compound & space group & functional & theoretical band gap [eV] \\
\hline
IrPSe & #31 & DFT-r2SCAN & 1.02 \\